First-principles data

[GGA-PBEsol] rhombohedral SnSb3(10-11) slab [R-3m], 12.3 Å thin film: calculated band gap = 0.00 eV